Calculated properties

We ran a mean-field microkinetic model on RPBE//rev-vdW-DF2 (worse than guessing on published processes) on thermal ALD of TiSi on Si-terminated TiSi(210) (axes b < c < a) from Ti(N(CH3)2)4, then SiH2I2 (doses: 10 Pa for 2 s then 100 Pa for 10 s, with 5 s purges) (remark: this model missed its lab check; growth from the precursor alone may be false; the model has no sink for the precursor's carbon, so any that stays limits growth; some by-products' volatility is assumed; saturation is unsure, as dense layers rebuild the surface; no growth of TiSi; that may be false, as this functional puts deposition too far uphill) and found that its net Si growth per cycle (100 °C) is 0.00 atoms/nm², its net Ti growth per cycle (100 °C) is 0.00 atoms/nm², its net Si growth per cycle (200 °C) is 0.00 atoms/nm², its net Ti growth per cycle (200 °C) is 0.00 atoms/nm², its net Si growth per cycle (300 °C) is 0.00 atoms/nm² and its net Ti growth per cycle (300 °C) is 0.00 atoms/nm².

We ran a mean-field microkinetic model on RPBE//rev-vdW-DF2 (worse than guessing on published processes) on thermal ALD of RhSi on Si-terminated MnP-type RhSi(011) (axes b < a < c) from Rh(Me-amd)(CO)2, then SiHCl3, then H2 (doses: 10 Pa for 2 s then 100 Pa for 10 s then 100 Pa for 10 s, with 5 s purges, Me-amd: N,N'-dimethylacetamidinate) (remark: this model missed its lab check; growth from the precursor alone may be false; the precursor already loosens a ligand as it lands; the model has no sink for the precursor's carbon, so any that stays limits growth; unlimited, CVD-like growth from an endless supply of gas, off the film's composition, with solid C favoured) and found that its net Si growth per cycle (200 °C) is 0.00 atoms/nm².

We ran a mean-field microkinetic model on optB88-vdW//rev-vdW-DF2 (worse than guessing on published processes) on thermal ALD of TiSi2 by sequential Ti(CH3)Cl3, then Si2Cl6, then H2 exposures on Si/Ti-terminated C54-type TiSi2(131) (axes ordered a < b < c) (doses: 10 Pa for 2 s then 100 Pa for 10 s then 100 Pa for 10 s, with 5 s purges) (remark: this model missed its lab check; depends on steps whose barriers are unknown; growth from the precursor alone may be false; the model has no sink for the precursor's carbon, so any that stays limits growth; saturation is unsure, as dense layers rebuild the surface; no growth of TiSi2, with solid SiC favoured; that may be false, as this functional puts deposition too far uphill) and found that its net Si growth per cycle (100 °C) is 0.00 atoms/nm² and its net Ti growth per cycle (100 °C) is 0.00 atoms/nm².

When thermal ALD of ZrSi2 on Si-terminated ZrSi2(021) (axes c < a < b) from Zr(CH3O)(MeCp)2(CH3), then Si2H6 (doses: 10 Pa for 2 s then 100 Pa for 10 s, with 5 s purges) is calculated with a mean-field microkinetic model on optB88-vdW//rev-vdW-DF2 (worse than guessing on published processes) (remark: this model missed its lab check; the model has no sink for the precursor's carbon, so any that stays limits growth; no growth of ZrSi2, with solid SiC favoured; that may be false, as this functional puts deposition too far uphill), the net Si growth per cycle (100 °C) is 0.00 atoms/nm², the net Zr growth per cycle (100 °C) is 0.00 atoms/nm², the net Si growth per cycle (200 °C) is 0.00 atoms/nm², the net Zr growth per cycle (200 °C) is 0.00 atoms/nm², the net Si growth per cycle (300 °C) is 0.00 atoms/nm² and the net Zr growth per cycle (300 °C) is 0.00 atoms/nm².